Simulation summary

compound, space group, functional, formation energy from the elements [eV/atom]
GaTlO₃, R-3, r²SCAN, -1.38
Ni₃V₅Hf₂, Pmma, r²SCAN, -0.20
NiMnSc₆, Imm2, r²SCAN, -0.12
AuSiNS, P2₁, r²SCAN+rVV10, -0.58
Ga₄Fe, I-43d, r²SCAN, -0.02
RuSbO4, I41md, LAK, -1.46
In₂YLa, Fm-3m, r²SCAN, -0.62
Fe₄S₃, P-1, r²SCAN+rVV10, -0.36
FeAl2VO6, R3, r²SCAN+U, -2.72
MoVS₄F, P-1, r²SCAN+rVV10, -1.28
BaMo2O7, P21/c, r²SCAN, -2.47
Ni₂CuO₃, C2/m, r²SCAN+U, -1.07
NiSi(BO3)2, R-3, HSE, -2.37
LiFe₂P₃O₁₂, R-3, r²SCAN+U, -2.06
YSc3O6, R3, r²SCAN, -3.81
Zn₂Sr₂SiN₄, Pc, r²SCAN, -0.71
ScCaCF, P2/m, r²SCAN, -1.77
Al2RuO5, P-3m1, r²SCAN, -2.24
Ru₂BiO₅, P2₁/m, r²SCAN+rVV10, -1.05
Os₁₈Ta₂₇C₂₆, P3, r²SCAN, -0.48
Sc₂YNdO₆, R3, r²SCAN, -3.79
Mo₄Sc₂Fe₂NiMg₃O₁₆, P2/m, r²SCAN+U, -2.43
Hf3TiN5, Cm, r²SCAN, -1.84
SrScO2, C2/m, r²SCAN, -3.15